First-principles data

- hexagonal LaNi2Si (space group P6_3/mmc, #194): r²SCAN La-5d N(E_F) per eV per La atom 0.70, La-4f N(E_F) per eV per La atom 0.062, Ni-3d N(E_F) per eV per Ni atom 0.47, Si-3p N(E_F) per eV per Si atom 0.34
- monoclinic Ba3Mo2O8 (space group C2, #5): r2SCAN+U average QTAIM atomic volume of Ba 23.6 Å³, average QTAIM atomic volume of Mo 12.4 Å³, average QTAIM atomic volume of O 15.5 Å³
- orthorhombic Ba3Pt2Zn2 (space group Immm, #71): r²SCAN maximum ρλ over the transport axes 32.2 ×10⁻¹⁶ Ω m²
- orthorhombic CaRhPdAl5 (space group Imm2, #44): r²SCAN CIELAB lightness L* 80, CIELAB a* 2, yellowness (b*) 4, chroma C* 5
- monoclinic FeRe2O8 (ferrous perrhenate) (space group C2/m, #12): r2SCAN+U+rVV10 Fe 3d electron count per atom (filled states) 6.1, occupied Fe 3d band center relative to the valence band maximum -3.61 eV, Re 5d electron count per atom (filled states) 3.9, occupied Re 5d band center relative to the valence band maximum -6.63 eV, O 2p electron count per atom (filled states) 4.7, occupied O 2p band center relative to the valence band maximum -4.50 eV
- rhombohedral AcFe3(BO3)4 (space group R32, #155): r2SCAN+U shortest B–O bond length 1.36 Å, shortest Fe–O bond length 1.95 Å, shortest Ac–O bond length 2.50 Å
- hexagonal YV6Sn2Ge4 (space group P6/mmm, #191): r²SCAN average QTAIM atomic volume of Y 14.2 Å³, average QTAIM atomic volume of V 11.9 Å³, average QTAIM atomic volume of Sn 22.2 Å³, average QTAIM atomic volume of Ge 21.1 Å³
- cubic ScMgCu2 (space group Fm-3m, #225): r²SCAN CIELAB lightness L* 73, CIELAB a* 15, yellowness (b*) 7, chroma C* 16
- C5H3N3OS (space group C2/c): r2SCAN+rVV10 N 2p electron count per atom (filled states) 2.9, occupied N 2p band center relative to the valence band maximum -5.47 eV, S 3p electron count per atom (filled states) 3.7, occupied S 3p band center relative to the valence band maximum -3.17 eV
- MgPdAu2 (space group P4/mmm): r²SCAN imaginary part of the interband dielectric function at 3 eV 11, imaginary part of the interband dielectric function at 5 eV 4.9
- CaTi2SnO6 (space group Amm2): r2SCAN + SOC spin splitting of the valence band 0.00 meV, magnitude of the conduction-band spin splitting 0.00 meV
- Ag2AlBS4 (space group I-4): r²SCAN energy above the convex hull 28 meV per atom, atomisation energy per atom 4.03 eV atom⁻¹, D_calc 4.25 g/cm³
- tetragonal TiTa2Ir9 (space group P4/mmm, #123): r²SCAN average QTAIM atomic volume of Ti 8.4 Å³, average QTAIM atomic volume of Ta 11.0 Å³, average QTAIM atomic volume of Ir 16.1 Å³
- NaCl-type neodymium monoantimonide: r2SCAN+rVV10 R at λ = 450 nm 38 %, R at λ = 550 nm 38 %, R at λ = 633 nm 38 %, R at λ = 650 nm 38 %
- triclinic C14H13CuN5O2 (space group P-1, #2): r2SCAN+rVV10 separation of the two highest valence bands in the VBM spin channel 0.06 eV
- trigonal MgAgAu2Zn2 (space group P-3m1, #164): r²SCAN R at λ = 450 nm 71 %, R at λ = 550 nm 83 %, R at λ = 633 nm 86 %, R at λ = 650 nm 86 %
- monoclinic CsTiI3 (space group C2/c, #15): r2SCAN+U+rVV10 Cs 5p electron count per atom (filled states) 6.0, occupied Cs 5p band center relative to the valence band maximum -8.73 eV, Ti 3d electron count per atom (filled states) 2.7, occupied Ti 3d band center relative to the valence band maximum -1.10 eV, I 5p electron count per atom (filled states) 5.5, occupied I 5p band center relative to the valence band maximum -2.69 eV
- Ca3PtGa3Si2 (space group P-62m): r²SCAN electronic DOS at the Fermi energy 0.28 per eV per atom
- monoclinic Ba2PuO5 (space group C2/c, #15): r²SCAN shortest Pu–O bond length 1.96 Å, shortest Ba–O bond length 2.61 Å
- orthorhombic Sr6Ag5In (space group Immm, #71): r²SCAN principal component of the electric field gradient at the indium site 2.49 ×10²¹ V/m², η_Q(In) 0.20, magnitude of e²qQ/h at the In site 46.5 MHz, frequency of the uppermost In NQR line 7.73 MHz
- tetragonal Ni9InSb2 (space group P4/mmm, #123): r²SCAN CIELAB lightness L* 83, CIELAB a* 0.00, yellowness (b*) 13, chroma C* 13
- orthorhombic Gd2TeSe2 (space group Immm, #71): r2SCAN+rVV10 m*_DOS (electrons) 0.70 m0, conduction band effective density of states N_c at room temperature 1.5e+19 cm^-3, CB1–CB2 separation within the CBM spin channel 0.17 eV, effective mass of holes 0.66 m0, effective hole mass for density of states calculations 1.1 m0, valence band effective density of states N_v at room temperature 3.1e+19 cm^-3
- orthorhombic zinc tin nitride (space group Pna2_1, #33): r2SCAN shifted to the HSE06 gap RI at 589 nm (along a) 2.59, n_b(589 nm) 2.57, refractive index n_c at 589 nm 2.65
- monoclinic Pd8SnSb2 (space group Cm, #8), 119Sn Mössbauer parameters: r²SCAN isomer shift (IS) at the Sn site relative to CaSnO3 or SnO2 1.61 mm/s, Sn quadrupole splitting -0.35 mm/s, principal component of the electric field gradient at the tin site 3.83 ×10²¹ V/m², η_Q(Sn) 0.86